Calculated properties

Pb3 Si3 Sn2 (space group P3m1, #156)
functional: LAK
remark: doubtful
average DOS within approximately ±0.2 eV of the Fermi level: 0.249 states/eV per atom

Al6 Cu3 Pt1 (space group Pm, #6), under uniaxial strain of +2% in the [001] direction
functional: r2SCAN
average DOS within approximately ±0.2 eV of the Fermi level: 0.252 states/eV per atom

Ni4SiGe3 (space group Pm), -1.5% biaxial strain in the (010) plane
functional: PBEsol
average DOS within approximately ±0.2 eV of the Fermi level: 0.270 states/eV per atom
strain energy: 2.908 meV atom⁻¹
⟨σ∥⟩ (tension positive): -2.239 GPa

Li1 Ru1 Zn2 (space group Fm3̄m, #225)
functional: PBEsol
average DOS within approximately ±0.2 eV of the Fermi level: 0.447 states/eV per atom
average vF: 5.239 10⁵ m/s
isotropic shear modulus μ (Hill approximation): 42.82 GPa
E_Hill: 115.2 GPa
elastic stiffness c11: 144.3 GPa
elastic stiffness c12: 114.1 GPa